First-principles data

LaBr2F (Pnma) by r2SCAN meta-GGA → formation energy -3.0 eV per atom